Q: What does DFT (r2SCAN) give for K2AuBr2Cl2 in Cmmm?
A: The energy of formation is -1.4 eV/atom.

Task: estimate the hybrid DFT (HSE06) result for Cs2SrRuO6 in Fm-3m.
Answer: energy of formation -1.3 eV/atom

Task: estimate the DFT (LDA) result for W2RuIr in I4/mmm.
Answer: energy of formation -0.1 eV/atom

Task: estimate the SevenNet-0 (machine-learned potential) result for SrAg2GaSn in I4mm.
Answer: energy of formation -0.4 eV/atom

Q: What does AM05 give for Ca3Ag2Si in P4/mmm?
A: The energy of formation is -0.3 eV/atom.

Task: estimate the hybrid DFT (HSE06) result for In4AlAs3Sb2 in R3m.
Answer: energy of formation -0.3 eV/atom

Task: estimate the RPA@r²SCAN result for GaAl3N2Sb2 in P3m1.
Answer: energy of formation -0.3 eV/atom

Q: What does hybrid DFT (HSE06) give for ScIn2Ga2N5 in R3m?
A: The energy of formation is -0.5 eV/atom.

Task: estimate the hybrid DFT (HSE06) result for Nb2WMo9 in Immm.
Answer: energy of formation -0.1 eV/atom

Q: What does LAK give for Pb2Sn2HgSe5 in Cm (remark: doubtful: it includes the strain energy of another functional's geometry)?
A: The energy of formation is -0.4 eV/atom.

Task: estimate the DFT (r2SCAN) result for Hg3ZnS2Te2 in Pmm2.
Answer: energy of formation -0.3 eV/atom

Task: estimate the DFT (PBEsol) result for KAu2SbSe4 in I-42m.
Answer: energy of formation -0.2 eV/atom